[DFT (r2SCAN)] amorphous In-Ga-Zn oxide (In:Ga:Zn = 1:4:1), Ga atom (bonded to 5 O; 2.83 Å from the defect) at interstitial H (charge -1; as a hydroxyl; nearest metals Zn at 2.4 Å, Ga at 2.4 Å, Ga at 2.4 Å, Ga at 2.5 Å and Ga at 2.7 Å) (remark: such values missed their lab check; a learned potential made the glass; metals trap two of the electrons, and in HSE06 such forms are almost never as stable as charge +1; includes a lasting rearrangement of the glass): C_Q (e²qQ/h) of ⁷¹Ga = 12.0 MHz, ηQ = 0.71
[LAK on r2SCAN geometries] gallium zinc oxide (amorphous, 5 Ga per 1 Zn), Ga atom (bonded to 4 O; 2.77 Å from the defect) at an O vacancy holding one H (charge +1; as H on metal; the missing O was bonded to 3 Ga; nearest metals Ga at 1.8 Å, Ga at 1.8 Å, Ga at 2.0 Å, Zn at 2.9 Å and Ga at 3.0 Å) (remark: such values missed their lab check; a learned potential made the glass): C_Q (e²qQ/h) of ⁷¹Ga = -9.0 MHz
[HSE06 on r2SCAN geometries] gallium zinc oxide (amorphous, 1 Ga per 2 Zn), Ga atom (bonded to 4 O; 2.39 Å from the defect) at interstitial H (charge -1; as a hydroxyl; nearest metals Ga at 2.4 Å, Ga at 2.5 Å, Zn at 2.8 Å, Ga at 2.8 Å and Zn at 3.3 Å) (remark: such values missed their lab check; a learned potential made the glass; it may ionize in a larger cell; metals trap two of the electrons, and in HSE06 such forms are almost never as stable as charge +1; includes a lasting rearrangement of the glass): C_Q (e²qQ/h) of ⁷¹Ga = -13.3 MHz
[r2SCAN with semicore states] amorphous In-Ga oxide (In:Ga = 1:2), Ga atom (bonded to 4 O at 1.82 to 1.89 Å), defect-free, quenched sample 5 (remark: such values missed their lab check; a learned potential made the glass): C_Q (e²qQ/h) of ⁷¹Ga = -17.0 MHz
[DFT (r2SCAN)] amorphous Ga-Zn oxide (Ga:Zn = 2:1), Ga atom (bonded to 4 O; 3.90 Å from the defect) at an O vacancy holding one H (charge -1; as H on metal; the missing O was bonded to 3 Ga; nearest metals Ga at 1.5 Å, Ga at 1.7 Å, Ga at 2.1 Å, Zn at 3.6 Å and Ga at 3.6 Å) (remark: such values missed their lab check; a learned potential made the glass; metals trap two of the electrons): C_Q (e²qQ/h) of ⁷¹Ga = -18.0 MHz, ηQ = 0.57
[DFT (r2SCAN)] indium gallium oxide (amorphous, 1 In per 5 Ga), Ga atom (bonded to 4 O; 3.47 Å from the defect) at interstitial H (charge +1; as a hydroxyl; nearest metals Ga at 2.5 Å, Ga at 2.6 Å, In at 2.8 Å, Ga at 2.8 Å and In at 2.9 Å) (remark: such values missed their lab check; a learned potential made the glass): C_Q (e²qQ/h) of ⁷¹Ga = -10.7 MHz, ηQ = 0.40
[DFT (r2SCAN)] amorphous In-Ga-Zn oxide (In:Ga:Zn = 2:3:1), Ga atom (bonded to 4 O; 3.75 Å from the defect) at interstitial H (charge -1; as H on metal; nearest metals In at 1.9 Å, In at 1.9 Å, In at 2.8 Å, Ga at 3.0 Å and Ga at 3.1 Å) (remark: such values missed their lab check; a learned potential made the glass; usually not the lowest form at this charge; includes a lasting rearrangement of the glass): C_Q (e²qQ/h) of ⁷¹Ga = 11.2 MHz, ηQ = 0.35
[DFT (r2SCAN)] amorphous 3:2:1 indium-gallium-zinc oxide, Ga atom (bonded to 4 O; 2.91 Å from the defect) at an O vacancy holding two H (charge 0; as two H on metals; the missing O was bonded to 2 In and 1 Ga; nearest metals Ga at 2.0 Å, In at 2.0 Å, In at 2.2 Å, Ga at 3.2 Å and Ga at 3.4 Å) (remark: such values missed their lab check; a learned potential made the glass): C_Q (e²qQ/h) of ⁷¹Ga = 23.5 MHz, ηQ = 0.86
[DFT (r2SCAN)] amorphous form of Ga2O3, Ga atom (bonded to 4 O; to 6 O without the defect; 3.90 Å from the defect) at interstitial H (charge -1; as a hydroxyl; nearest metals Ga at 2.4 Å, Ga at 2.6 Å, Ga at 2.6 Å, Ga at 2.7 Å and Ga at 2.8 Å) (remark: such values missed their lab check; a learned potential made the glass; metals trap two of the electrons; includes a lasting rearrangement of the glass): C_Q (e²qQ/h) of ⁷¹Ga = 28.1 MHz, ηQ = 0.14
[DFT (r2SCAN)] gallium zinc oxide (amorphous, 1 Ga per 1 Zn), Ga atom (bonded to 4 O; to 5 O without the defect; 2.09 Å from the defect) at an O vacancy (charge +2; the missing O was bonded to 2 Ga and 1 Zn; nearest metals Ga at 2.0 Å, Ga at 2.1 Å, Zn at 2.1 Å, Ga at 2.2 Å and Ga at 3.2 Å) (remark: such values missed their lab check; a learned potential made the glass; includes a lasting rearrangement of the glass): C_Q (e²qQ/h) of ⁷¹Ga = -16.7 MHz, ηQ = 0.84